Computed values

Compound  Symmetry  Theory  Result
hexagonal Co₃Ni  P6₃/mmc  r2SCAN  interband ε2 (3 eV) 15; interband ε2 (5 eV) 4.2
triclinic FePd₂Au₃  P1̄  r2SCAN  elastic constant (C45) 3.0 GPa; elastic constant (C46) 3.0 GPa; elastic constant (C56) -3.7 GPa
orthorhombic Rb₂AgCl₃  Pnma  r²SCAN+rVV10 shifted to the HSE06 gap  refractive index at long wavelengths 1.67; electronic permittivity 2.80; refractive index at 589 nm 1.70; birefringence at long wavelengths 0.019; birefringence at 589 nm 0.023; Abbe number 40
rhombohedral FrPbAs  R3m  r²SCAN+rVV10  hole mass (in the ab plane) 0.43 m_e; hole mass (along c) 0.31 m_e
monoclinic Rb₂CaPbCl₆  P2₁/c  r²SCAN+rVV10  mean Bader charge (Rb) 0.87 e; mean Bader charge (Ca) 1.59 e; mean Bader charge (Pb) 1.34 e; mean Bader charge (Cl) -0.78 e
monoclinic La₂V₂N₃  C2/m  r2SCAN  electrons per atom (filled shells, La 5d) 1.9; band centre from the Fermi level (filled shells, La 5d) -2.56 eV; electrons per atom (filled shells, La 4f) 0.2; band centre from the Fermi level (filled shells, La 4f) -2.14 eV; electrons per atom (filled shells, V 3d) 3.5; band centre from the Fermi level (filled shells, V 3d) -2.40 eV
trigonal BaMgZn₂Ge₂  P3̄m1  r2SCAN  field gradient Vzz (Ge) -0.08 ×10²¹ V/m²; field gradient's asymmetry (Ge) 0.00; quadrupole coupling size (Ge) 0.393 MHz; highest NQR line (Ge) 0.065 MHz
Sr3CrP3  Cmce  r²SCAN+rVV10 shifted to the HSE06 gap  calculated onset above band gap 0.19 eV; onset of direct absorption at 10 per μm 0.82 eV; direct absorption at 589 nm 10 per μm; efficiency of an ideal solar cell 0.5 μm thick by direct absorption 15.0 %
rhombohedral Na₃In₃OsO₈  R3̄m  r²SCAN shifted to the HSE06 gap  refractive index at long wavelengths 2.19; electronic permittivity 4.81; refractive index at 589 nm 1.87; birefringence at long wavelengths 0.444; birefringence at 589 nm 0.012; onset of direct absorption at 1 per μm 1.32 eV
monoclinic Cs₃RbK₂Cl₆  C2/m  r²SCAN+rVV10  hole mass (at 18° from c) 5.5 m_e; hole mass (at 18° from the normal to the bc plane) 6.1 m_e; hole mass (along b) 6.8 m_e
Fr2KSbI6  Fm-3m  r²SCAN+rVV10  mean Bader basin volume (Fr) 51.9 Å³; mean Bader basin volume (K) 20.0 Å³; mean Bader basin volume (Sb) 22.0 Å³; mean Bader basin volume (I) 56.4 Å³
monoclinic C₁₅H₉F₃O₂  P2₁  r²SCAN+rVV10 shifted to the HSE06 gap  onset of direct absorption at 1 per μm 4.07 eV; calculated onset above band gap 0.04 eV; onset of direct absorption at 10 per μm 4.09 eV; direct absorption at 589 nm 0.00 per μm; efficiency of an ideal solar cell 0.5 μm thick by direct absorption 0.0 %
NaCuF3  P21/c  HSE06  sizes of the largest moments within atomic spheres (Cu) 0.82 μB
Th2CoNiSi4  Amm2  r2SCAN  field gradient Vzz (Co) -0.20 ×10²¹ V/m²; field gradient's asymmetry (Co) 0.74; quadrupole coupling size (Co) 1.98 MHz; highest NQR line (Co) 0.400 MHz; field gradient Vzz (Ni) -0.07 ×10²¹ V/m²; field gradient's asymmetry (Ni) 0.37
monoclinic RbY₅Po₈  C2/m  r²SCAN+rVV10  field gradient Vzz (Rb) 2.23 ×10²¹ V/m²; field gradient's asymmetry (Rb) 0.84; quadrupole coupling size (Rb) 7.20 MHz; highest NQR line (Rb) 4.01 MHz
SrAg2O2  I41/amd  HSE06  calculated least direct gap 2.67 eV; calculated band gap with spin-orbit coupling 2.65 eV
trigonal Ti₃Co₂Ni  P3̄m1  r2SCAN  states at the Fermi level per eV per atom of its element (Ti 3d) 0.78; states at the Fermi level per eV per atom of its element (Co 3d) 0.24; states at the Fermi level per eV per atom of its element (Ni 3d) 0.47
cubic GaW₄S₈  F4̄3m  r2SCAN  density 7.58 g/cm³
monoclinic Ca₂MoF₈  C2/m  r²SCAN+U  magnetisation 0.15 T
monoclinic Ca₂MgMoO₆  P2₁/c  r2SCAN  elastic constant (C44) 104 GPa; elastic constant (C55) 88.9 GPa; elastic constant (C66) 77.0 GPa; elastic constant (C15) 2.8 GPa; elastic constant (C25) -3.7 GPa; elastic constant (C35) 6.6 GPa
rhombohedral Tl₂CdMnBr₆  R3̄  r²SCAN+U+rVV10  hole mass (in the ab plane) 0.88 m_e; hole mass (along c) 0.81 m_e
monoclinic CrIrCl₆  C2  r²SCAN+U+rVV10 shifted to the HSE06 gap  onset of direct absorption at 1 per μm 2.95 eV; calculated onset above band gap 0.09 eV; onset of direct absorption at 10 per μm 3.13 eV; direct absorption at 589 nm 0.00 per μm; efficiency of an ideal solar cell 0.5 μm thick by direct absorption 4.9 %
rhombohedral CoRh₂TiO₆  R3  r²SCAN+U shifted to the HSE06 gap  refractive index at long wavelengths 2.76; electronic permittivity 7.59; refractive index at 589 nm 3.02; birefringence at long wavelengths 0.013; birefringence at 589 nm 0.035; Abbe number 6.8
monoclinic Ge₂TeSe  Pm  r²SCAN+rVV10  bulk over shear modulus 1.52; longitudinal sound speed 3.52 km/s; transverse sound speed 2.08 km/s; mean sound speed 2.31 km/s; Debye temperature 234 K; minimum lattice thermal conductivity 0.49 W/(m K)